Simulation summary

We ran r²SCAN on SnPbMg₂SeTe₃ in Pm and found that its formation energy per atom is -0.73 eV/atom.
When K₂BaCdBiSb in I2₁2₁2₁ is calculated with r²SCAN, the formation energy per atom is -0.65 eV/atom.
When ordered KI₁.₅Cl₀.₅ in P-1 is calculated with MS0 (remark: doubtful: it includes the strain energy of another functional's geometry), the formation energy per atom is -1.25 eV/atom.
When FrKI2 in R-3m is calculated with GGA-PBEsol, the formation energy per atom is -1.61 eV/atom.
We ran TM on Cs₂PdH₂ in I4/mmm and found that its formation energy per atom is -0.21 eV/atom.
We ran GGA-PBEsol on KLi₂SbS₄ in I-42m and found that its formation energy per atom is -0.89 eV/atom.
We ran TM on Zr₂Si₃ in Fdd2 (remark: doubtful: it includes the strain energy of another functional's geometry) and found that its formation energy per atom is -0.80 eV/atom.
We ran HSE on Hf₃Ni₂Cu in P4/mmm and found that its formation energy per atom is -0.24 eV/atom.
When Al4InP3Se3 in Pmm2 is calculated with r²SCAN, the formation energy per atom is -0.79 eV/atom.
We ran HSE on ScHfRuNi in F-43m and found that its formation energy per atom is -0.66 eV/atom.
We ran r²SCAN on CaB2GeO6 in R-3 and found that its formation energy per atom is -2.60 eV/atom.
We ran HSE on Nb₂As in I4/mmm and found that its formation energy per atom is -0.58 eV/atom.
We ran GGA-PBEsol on ScPd2Zn2 in P-3m1 and found that its formation energy per atom is -0.52 eV/atom.
When Rb₂KPdCl₅F in Cm is calculated with r²SCAN, the formation energy per atom is -1.73 eV/atom.
When HfCo₄Pt in F-43m is calculated with HSE, the formation energy per atom is -0.47 eV/atom.
When PdPt7In4 in P-1 is calculated with SevenNet-0 (machine-learned potential), the formation energy per atom is -0.42 eV/atom.
We ran vdW-DF3-opt1 on Sc4Nb4Sn3Ge in I4mm and found that its formation energy per atom is -0.51 eV/atom.
When Na₂ZnSiSe₂S₂ in C2 is calculated with MACE-MPA-0 (machine-learned potential), the formation energy per atom is -0.88 eV/atom.
When CuGeSb in P213 is calculated with r²SCAN, the formation energy per atom is 0.23 eV/atom.
We ran AM05 on KRhS₂ in R-3m and found that its formation energy per atom is -0.74 eV/atom.
When HfAuGa in F-43m is calculated with HSE, the formation energy per atom is -0.56 eV/atom.
We ran LDA on Ru₂Ni₂Co in Immm (remark: doubtful: it includes the strain energy of another functional's geometry) and found that its formation energy per atom is 0.13 eV/atom.
When Ta₃TiV₂Cu₂ in Pmm2 is calculated with r²SCAN+D3(BJ), the formation energy per atom is 0.09 eV/atom.
We ran MACE-MPA-0 (machine-learned potential) on RbHgBiCl₆ in P312 and found that its formation energy per atom is -1.24 eV/atom.
We ran r²SCAN+D3(BJ) on HfSnS₂Se₂ in Cm and found that its formation energy per atom is -1.06 eV/atom.
We ran WC on BGa₂As₂Sb in P3m1 and found that its formation energy per atom is -0.04 eV/atom.
When Zr₃S₄Se₂ in P31m is calculated with MACE-MPA-0+D3(BJ) (machine-learned potential), the formation energy per atom is -1.54 eV/atom.
When Nb₃TiC₂Ge₂ in P3m1 is calculated with r²SCAN+SOC, the formation energy per atom is -0.69 eV/atom.
When Nb8Ga in Fmmm is calculated with GGA-PBEsol, the formation energy per atom is -0.05 eV/atom.
When A15 Nb₃Ga is calculated with GGA-PBEsol, the formation energy per atom is -0.21 eV/atom.
When Zr₄CO in P2/m is calculated with MS0, the formation energy per atom is -1.26 eV/atom.
When KCaI2Br in Cmcm is calculated with r²SCAN, the formation energy per atom is -2.07 eV/atom.